Simulation summary

At the r²SCAN with half a core hole level, an O atom (neighbours Ga at 1.88 Å (which has 4 O), Zn at 2.01 Å (4 O), Zn at 2.02 Å (4 O), Zn at 2.14 Å (4 O)) in amorphous InGaZnO4 of low density (5.24 g/cm³) (defect-free, quenched sample 8, 1 eV broadening, energy scale calibrated to ZnO's measured peak) (remark: such values missed their lab check; a learned potential made the glass) shows an onset of the O K-edge absorption (where the cross-section reaches 0.25 Mb) of 532.60 eV, a centroid of the O K-edge absorption (over 528 to 548 eV) of 538.83 eV, a peak energy of the O K-edge absorption (1st of 2 peaks) of 536.2 eV and a peak energy of the O K-edge absorption (2nd of 2 peaks) of 544.8 eV.